Computed values

According to DFT-r2SCAN, the 24 In atoms in In-Ga-Zn oxide (amorphous, 2:3:1 metal atomic ratio) (pristine, quenched model 2) (remark: not checked against measurements; a learned potential made the glass) has a standard deviation over atoms of the initial-state In 1s shift of 0.31 eV, a lowest initial-state In 1s binding-energy shift (relative to their mean) of -0.69 eV and a highest initial-state In 1s binding-energy shift (relative to their mean) of 0.48 eV.